First-principles data

DD-RSH-CAM predicts that substitutional yttrium on the carbon site (Y(C)) in Si2CN4 [Aea2, orthorhombic] (remark: this method missed its lab check on levels) has a zero-phonon energy for electron capture at a centre of charge 0 of 3.74 eV, a structural relaxation energy after a defect of charge 0 captures an electron of 1.62 eV, a PL band maximum ħω_max for radiative capture of a CBM electron in charge state 0 of 2.12 eV and a full width at half maximum of the emission band at 300 K for electron capture at charge 0 of 0.84 eV. harmonic transition-state theory on optB88-vdW//rev-vdW-DF2 predicts that the reaction MoO2(acac)2* → MoO2(acac)* + acac* on Mo(110) precovered with 9.1 O per nm² (1.75 nm² cell, acac: acetylacetonate) (remark: the same calculation in rev-vdW-DF2 missed its lab check on clean surfaces' barriers; the barrier may be too high, as the path starts above the reactants' lowest state; DFT didn't follow the whole path; may be too fast, as any rise to the separated fragments isn't counted) has a 200 °C forward rate constant, log10(k/s⁻¹) of 3.8, a 300 °C forward rate constant, log10(k/s⁻¹) of 5.7, a 400 °C forward rate constant, log10(k/s⁻¹) of 7.1 and a log10(reaction probability per collision from the gas) at 300 °C, site blocking by the layer ignored of 0.0. r2SCAN+rVV10 predicts that the band of the antisymmetric Si-C stretch of CH3 bonded to Si (mixed with the rock of CH3 bonded to Si; 2 modes per cell) at the reacting site after the step O-H* + SiMe3(NMe2) → O-SiMe3* + HNMe2 on a-HfO2 terminated by OH at an areal density of 6.7 nm⁻² (1.2 nm² cell) (remark: one small patch, and a learned potential made the glass; the product may have lower forms) has an average interatomic distance in the bonds that stretch of 1.873 Å, a k_∥ (Cartesian, interatomic, along the bond) of 14.4 eV/Å² and a contrib. of named motion to band of 58 %. HSE06 on r2SCAN geometries predicts that an O atom (bonded to 4 In; 2.80 Å from the defect) at an O vacancy holding two H (charge 0; as two H on metals; the missing O was bonded to 2 In and 1 Ga; nearest metals In at 1.8 Å, In at 2.1 Å, Ga at 2.9 Å, In at 3.2 Å and In at 3.5 Å) in amorphous mixed oxide of indium, gallium and zinc in the atomic proportions 10:1:1 (remark: such values missed their lab check; a learned potential made the glass) has a nuclear quadrupole coupling constant C_Q of ¹⁷O of 3.45 MHz. HISS predicts that a vacancy of C in 3C-SiC [F-43m] (net spin 0 μB at charge +2 and 1 μB at charge +1) has a mass-weighted displacement ΔQ between charge states +2 and +1 of 1.68 amu^½ Å and a largest single-atom relaxation between charge states +2 and +1 of 0.13 Å. PBEsol on r2SCAN+rVV10 geometries predicts that perovskite BaZrO3 with 1 Ga for Zr and 1 interstitial H in 8 formula units (lowest arrangement found, stress-free, space group Pm, pseudocubic axes a ≤ b ≤ c) (remark: this method missed its lab check; its symmetry isn't settled) has an a-axis high-frequency permittivity ε_∞ of 4.87, a high-frequency dielectric constant along b of 4.88 and an ε^∞_cc of 4.82. transition-state theory on RPBE with r2SCAN+rVV10's prefactor predicts that a single bismuth adatom at an A-type step, with its square microfacet, on Ag(111) (remark: the same calculation in r2SCAN+rVV10 missed its lab check on barriers; only a scale, as the barrier is under 3 kT) has a Γ_hop per path on the terrace at 25 °C of 1.6e+11 s⁻¹, a Γ_hop per path on the terrace at 100 °C of 2.5e+11 s⁻¹, a Γ_hop per path on the terrace at 250 °C of 4e+11 s⁻¹ and a Γ_hop per path on the terrace at 400 °C of 5.2e+11 s⁻¹. ωB97X-D3(BJ) gives the complex between the products Rh(CH2CHCH2)2(CH3CH2O) and CH3CHCH2 of the gas-phase Rh(CH2CHCH2)3 + CH3CH2OH protolysis (singlet) a Rh-C internuclear distance for the bond broken in going from reactants to products of 2.27 Å, a Rh-C Mayer bond order (bond broken by the reaction) of 0.94, a H-O internuclear distance for the bond broken in going from reactants to products of 2.37 Å, a H-O Mayer bond order (bond broken by the reaction) of 0.00, a Rh-O bond distance (bond that forms during the reaction) of 2.04 Å and a MBO of the Rh–O bond that forms in the reaction of 0.60. r2SCAN+rVV10 gives the short-circuited W(110)/Pca2_1-Hf0.5Zr0.5O2(001)/W(110) heterostructure (8 cation planes thick, ordered alloy, bcc W strained to fit the film, single domain, polarization counted from cubic fluorite, with Ge in place of all the outermost cations at its top interface, at the top electrode) (remark: this method missed its lab check; an interface reacted; includes any change in the interface's bonding) an n-type SBH difference between polarization states (away from minus toward the electrode) of 1.37 eV and an effective screening length of 0.124 Å. harmonic transition-state theory on optB88-vdW//rev-vdW-DF2 gives the surface reaction CH3CHCH2_ads → CH2CHCH2_ads + H_ads on Ir(211) with 7.3 × 10¹⁴ cm⁻² of preadsorbed CO (1.09 nm² cell) (remark: the same calculation in rev-vdW-DF2 missed its lab check on clean surfaces' barriers; the layer rearranges into a higher form than its reference, and a lower one may exist; the layer rearranges into a lower form than its reference; the layer has a lower arrangement that the search missed; the barrier may be too high, as the path starts above the reactants' lowest state) a base-10 logarithm of the per-site reverse rate constant in s⁻¹ at 300 °C and unit coverages of 7.0. rev-vdW-DF2 gives the band of the bend of OH bonded to Hf (mixed with the torsion of OH bonded to Si; one mode per cell) at the reacting site after the step O-HfCl2(OH)* + H2O → O-HfCl(OH)2* + HCl (earlier: HfCl4 binds at O-H and loses Cl as HCl, then H2O replaces the grafted group's Cl with OH, releasing HCl) on OH-terminated α-cristobalite SiO2(101) with 4.9 single Si-OH groups per nm² (1.6 nm² cell) (remark: not checked against measurements; the product may have lower forms; less sure, as it couples to atoms that were held) an IR intensity per cell with the field normal to the surface of 6.0 km/mol. HSE06-D3//r2SCAN+rVV10 predicts that OH adsorbed on the clean GaSb(110) surface (coverage 0.63 per nm², intact) (remark: the same calculation in r2SCAN+rVV10 missed its lab check) has an electronic adsorption energy ΔE_ads, exothermic negative of -2.69 eV. LC-ωPBE-D3(BJ)/SMD//B3LYP-D4 predicts that hydrolytic cleavage of the tungsten–oxygen bond of the WO3 model compound WO2(OH)-OWO2OH by H3O⁺ in aqueous acid (4 further explicit waters, etchant at 1 mol/L, hydrolysis) (remark: this method missed its lab check; the change with temperature is unreliable; the vibrations don't confirm a saddle; the metal has fewer neighbors than in many solids, so may react far more easily than its film; the metal may hold too few waters; ωB97M-V's barriers on metals are below measured ones; forms with a further bridge, which can be much lower, were left out) has a log₁₀(k_TST/s⁻¹) per bond (80 °C, [etchant] = 1 M) of 6.6 and a log₁₀(k_TST/s⁻¹) per bond (160 °C, [etchant] = 1 M) of 7.8. r2SCAN+rVV10 predicts that an N atom (bonded to 2 C and Zr; one of 3 alike) of intact adsorbed Zr(NEtMe)4 on Al2O3 (amorphous, 7.2 surface OH per nm²) (coverage 0.45 per nm²) (remark: one small patch, and a learned potential made the glass; the surface is metastable, as it has a lower form; at best metastable, as a reacted form is lower; a bond of the surface opens) has a bonded N–C distance of 1.45 Å, a bonded N–Zr distance of 2.04 Å and a vertical distance above the highest heavy atom of the adsorbate-free surface of 3.0 Å. r2SCAN+rVV10 gives a shorted capacitor of wurtzite Al0.67Sc0.33N (0001) between Mo(110) electrodes (8 cation planes thick, ordered alloy with zigzag chains of the rarer cation, bcc Mo strained to fit the film, single domain, with Mg in place of all the outermost cations at its top interface, polarized toward the top interface, planes counted from the interface that the polarization points away from) (remark: not checked against measurements; an interface reacted) an out-of-plane polar shift between the cation and anion sublattices at cation layer 7 of 0.50 Å and an out-of-plane polar shift between the cation and anion sublattices at cation layer 8 of 0.00 Å. r2SCAN-D4/SMD//B3LYP-D4 predicts that the breaking of the Si-O bond in a cluster model of SiO2, SiF3-OSi(OH)3, on reaction with OH⁻ in the aqueous phase (no further explicit waters, etchant at 1 mol/L, associative path) (remark: this method missed its lab check; the change with temperature is unreliable; with so few waters the barrier may be far off) has a log₁₀(k_TST/s⁻¹) per bond (80 °C, [etchant] = 1 M) of 0.7. HSE06 gives a vacancy–tellurium defect pair (V(Ga)–Te(P)) in cubic GaP (in its lowest form at each charge) (remark: it may have changed its form; not checked against measurements) an ε(-1/-2) − E_VBM at -2% (001) biaxial strain, lowest-energy orientation of 0.786 eV. rev-vdW-DF2 gives H transfer from adsorbed CH3CH2I to the surface, leaving adsorbed CH2CH2I, on Ru(0001) already bearing 1.9 MeCp ligands per square nanometer (1.59 nm² cell) (remark: this method missed its lab check on clean surfaces' barriers; the saddle is mainly another motion than the bond's breaking; further bonds break past the saddle; the top lies below the separated reactants or products) a transition-state energy relative to the adsorbed reactant of 0.06 eV. r2SCAN predicts that interstitial H in amorphous Sn-Zn oxide (Sn:Zn = 1:1) (mean over sites) (remark: a learned potential made the glass; not checked against measurements; some of its traps are shallow in r2SCAN, and may ionise in a larger cell) has a relative energy of OH beside two trapped electrons with respect to the hydride (q = -1) of -0.74 eV. HSE06 (partly with r2SCAN force constants) + T-matrix and Boltzmann transport gives La on Be's site in wurtzite BeO [P63mc] (charge +1, no free-carrier scattering, averaged over directions) (remark: the same calculation in r2SCAN missed its lab check on dopants that give free carriers; the defect's scattering is probably a little low) a 300 K lattice thermal conductivity at a defect density of 1E17 cm-3 of 380 W/mK, a lattice thermal conductivity at 300 K for a defect concentration of 1 × 10¹⁸ cm⁻³ of 364 W/mK, a phonon thermal conductivity at 300 K and a defect density of 1 × 10¹⁹ cm⁻³ of 292 W/mK, a κ_latt(300 K) at a defect concentration of 1×10²⁰ cm⁻³ of 119 W/mK and a k_L (300 K, defect conc. 1e21 cm⁻³) of 23.8 W/mK. r2SCAN with HSE06 band edges predicts that silicon at an interstitial site (Si(i)) in Al7InN8 [Cm, monoclinic] (an ordered alloy, with chemical potentials relative to the elements of -2.71 eV for Si) (remark: a lower state may be missing; not checked against measurements) has a formation energy (charge +1, Fermi level at VBM) of 7.57 eV and a formation energy (charge 0, Fermi level at VBM) of 10.60 eV. r2SCAN+rVV10 gives a top Sn atom (originally bonded to 5 O and 1 F) carrying 4 OiPr (the surface has 4 F fewer) on fluorinated rutile SnO2(110), with 9.3 F per nm² (1.29 nm² cell) (remark: a state may be metastable; crowded by its periodic images; sensitive to the slab's thickness) a net Bader charge on the Sn atom of 2.47 e, a total ligand charge from Bader analysis of -2.25 e, an outward movement of the Sn atom of 2.33 Å, a length of the shortest bond between Sn and a surface atom of 2.05 Å and a residual coordination number of the Sn atom to the surface of 1. r2SCAN ΔSCF on r2SCAN+rVV10 geometries predicts that a C atom (bonded to 2 F and C) of intact adsorbed hexafluorobutadiene on bare (100) face of MgO (coverage 0.71 per nm²) (remark: not checked against measurements; at best metastable, as a reacted form is lower; less sure, as electrons probably drifted into a level that the hole pulls down) has a C 1s core-level shift with respect to C bound to 2 F and another C in gaseous C4F6 of -2.09 eV and a relaxation contribution to the C 1s chemical shift, referenced to carbon bonded to 2 F and one C in the free C4F6 molecule of -0.79 eV. optB88-vdW//rev-vdW-DF2 predicts that Rh(CH2CHCHCH2)Cp adsorbed on Rh(211) precovered with 7.3 CO per nm² (1.78 nm² cell) (remark: the same calculation in rev-vdW-DF2 missed its lab check on clean surfaces) has a formation energy (against Rh(CH2CHCHCH2)Cp(g)) of -3.19 eV. rev-vdW-DF2 predicts that the band of the rock of NH2 bonded to Hf (the lower in wavenumber of 2 such; 2 modes per cell) at the reacting site before the step N-H* + N-Hf(NH2)3* → (N)2Hf(NH2)2* + NH3 (earlier: HfCl4 binds at N-H and loses Cl as HCl, then NH3 replaces the grafted group's Cl with NH2, releasing HCl (three times)) on (10-10) surface of AlN with one NH2 group bonded to each outermost aluminum and one hydrogen atom to each outermost nitrogen (0.9 nm² cell) (remark: less sure, as it couples to atoms that were held) has a harmonic band position averaged over modes with intensities as weights of 492 1/cm. rev-vdW-DF2//r2SCAN+rVV10 gives SiH3(NMe2) adsorbed on Ge(110), with one H on each top Ge atom (coverage 0.74 per nm², intact) (remark: not checked against measurements) an electronic adsorption energy ΔE_ads, exothermic negative of -0.34 eV. HSE06 predicts that an As monovacancy near the interface of HfO2-capped, Ga-terminated GaAs(001) (4.7 Å into the GaAs from interface 1, the upper cation-terminated (001) face of GaAs against HfO2, at a site bonded to 4 Ga) (remark: one site in one model; a metastable level; not converged with the cell's size; this method missed its lab check) has a thermodynamic charge-state transition energy (0/-1) from the valence band top of GaAs of 0.68 eV, a thermodynamic transition level (0/-1), energy below the conduction band edge of GaAs of 0.57 eV, a Fermi level above the amorphous HfO2 VBM at which charge states 0 and -1 have equal formation energy of 2.84 eV and an E_C − E_t (0/-1, a-HfO2) of 2.71 eV. ωB97M-V/SMD//B3LYP-D4 with no outer waters gives [AsO2(C6H4O2)]³⁻(aq) (trigonal pyramidal, singlet, ligand bound by 1 phenolic O; ligand, in any protonation state: catecholate) a HOMO eigenvalue of -6.753 eV, an energy of the lowest unoccupied molecular orbital (which may be diffuse) of 1.422 eV, a solvation free energy (continuum model) of -1783.9 kJ/mol and a dipole moment μ about the centre of mass of 12.32 D. rev-vdW-DF2 gives the reaction Zr(N(CH3)2)3(Cp)* → Zr(N(CH3)2)2(Cp)* + N(CH3)2* on Si-terminated ZrSi2(021) (axes c < a < b) a stretched Zr-N bond length in the TS geometry (bond breaking) of 3.18 Å, a ν_imag of the transition state (magnitude, slab frozen) of 40 1/cm, a net QTAIM charge on the adsorbate in the transition state of -0.15 e and a ZPE difference between transition state and initial state of 0.00 eV. r2SCAN gives an O atom (bonded to 3 Ga and 1 Zn; 2.42 Å from the defect) at interstitial H (charge -1; as H on metal; nearest metals Ga at 1.6 Å, Ga at 1.6 Å, Ga at 2.5 Å, Ga at 3.1 Å and Ga at 3.3 Å) in amorphous In-Ga-Zn oxide (In:Ga:Zn = 1:4:1) (remark: such values missed their lab check; a learned potential made the glass; usually not the lowest form at this charge; includes a lasting rearrangement of the glass; the sign means little, as η is near 1) a nuclear quadrupole coupling constant C_Q of ¹⁷O of -2.25 MHz and an electric field gradient asymmetry parameter of 0.96. DD-PBE0 on HSE06 geometries predicts that a selenium–arsenic defect pair (Se(Si)–As(Si)) in diamond cubic Si (charge 0, spin 1/2, about C3v symmetry, nucleus: Si with 3 Si at 2.33 to 2.34 Å and 1 Se at 2.41 Å, with the most spin, mean of 3 alike) (remark: probably depends on the cell's size; the isotropic part lacks core polarization) has an isotropic hyperfine interaction with the ²⁹Si nucleus of -22.2 MHz and an anisotropic ²⁹Si hyperfine constant b (A∥ = a + 2b) of -10.9 MHz. r2SCAN+rVV10 gives the reaction Al-O + HCl → Al-Cl + H-O of one molecule with one Al-O bond in amorphous Zr2Al2O7 (at one 1.81 Å bond picked as typical, with the attacked Al bonded to 5 O, and the leaving O to 1 Al and 2 Zr at angles of 101° and 125° to the bond) (remark: a learned potential made the glass; other bonds change too; the molecule falls apart with no barrier; the attacked bond doesn't fully break) a zero-point vibrational energy correction to the reaction energy (isolated molecule and bare glass as reactants) of 0.19 eV.